Calculated properties

With LAK on r2SCAN geometries, we obtain for an In atom (bonded to 6 O at 2.14 to 2.37 Å) in amorphous InGaZnO4 (cooled at 270 K/ps) (defect-free, quenched sample 4) (remark: such values missed their lab check, which had only other elements; a learned potential made the glass) a ¹¹⁵In quadrupolar coupling constant C_Q of 248 MHz.